Simulation summary

Q: What does DFT-PBEsol give for VCaRbI2Cl4 (space group C2) (non-spin-polarized)?
A: The energy relative to the ferromagnetic start is 870.2 meV per V atom.

Q: What does SG4 give for InGa5P2Sb4 (space group P3m1) (at 2 GPa)?
A: The calculated band gap is 0.0 eV.

Q: What does DFT-PBEsol give for Ti2Co3Ni2Al3 (space group P4mm) (at 6 GPa)?
A: The volume is 12 Å³/atom.

Q: What does PET-OMAD-S (machine-learned potential) give for SnPbMg2Se2Te2 (space group P3m1) (-2% biaxial strain in the (0001) plane)?
A: The energy relative to the unstrained cell is 4.909 meV/atom and the mean in-plane stress, positive in tension is -1.287 GPa.